{"formula": "Ba2UZnO6", "sg": "Fm-3m", "xc": "HISS", "calculated E_gap [eV]": 4.51}
{"formula": "CoPtNi2Al4", "sg": "P4mm", "xc": "HSE06", "calculated E_gap [eV]": 0.00}
{"formula": "Pb3HgS3Se", "sg": "R3m", "xc": "HSE06", "remark": "doubtful: the k-points may have missed a band edge, or a crossing of bands", "calculated E_gap [eV]": 1.03}
{"formula": "Pd3Ni4", "sg": "Imm2", "case": "no spin", "xc": "PBEsol", "calculated E_gap [eV]": 0.00}
{"formula": "AuNi2InSn4", "sg": "P-3m1", "case": "+1% biaxial strain in the (11-20) plane, other dimensions held", "xc": "HSE12", "calculated E_gap [eV]": 0.00}
{"formula": "Ca2Zn4AlGa3", "sg": "C222", "case": "in the Ca2Zn4AlSn3 lattice", "xc": "HSEsol", "calculated E_gap [eV]": 0.00}
{"formula": "Cu2HgSnS2Se2", "sg": "P1", "xc": "optPBE-vdW", "calculated E_gap [eV]": 0.00}
{"formula": "Be2SSe", "sg": "I-42d", "xc": "PBEsol+D3(BJ)", "calculated E_gap [eV]": 2.54}
{"formula": "Sc4SnSbTe2", "sg": "P2/m", "xc": "r2SCAN-L", "calculated E_gap [eV]": 0.00}
{"formula": "GaBiS", "sg": "C2/m", "case": "-0.5% biaxial strain in the (100) plane", "xc": "r2SCAN+D3(BJ)", "calculated E_gap [eV]": 0.27}
{"formula": "BaSr3S4", "sg": "P4/mmm", "xc": "RS-DDH", "calculated E_gap [eV]": 3.65}
{"formula": "HgF", "sg": "I4/mmm", "xc": "HSE12", "calculated E_gap [eV]": 2.13}